Computed values

| crystal | case | theory | remark | Hirshfeld charge at the saddle point on the Si atom taking part in the reaction [e] | Hirshfeld charge at the saddle point on the O atom taking part in the reaction [e] | Hirshfeld charge at the saddle point on the H atom taking part in the reaction [e] |
|---|---|---|---|---|---|---|
| amorphous Si3N4 with 4.3 NH2 and 4.3 NH per nm² | etch step (*N)3Si(OH) + H2O(g) → (*N)2Si(OH)2 + *NH (H2O breaking the Si-N back bond), at the Si that starts bonded to O at 1.65, N at 1.74, N at 1.75 and N at 1.77 Å, whose 1.77 Å bond breaks, 1.16 nm² cell | r²SCAN+rVV10 | one patch of a glass that a learned potential made; one site of one small amorphous model; the surface is metastable, as it has a lower form | 0.49 | -0.29 | 0.07 |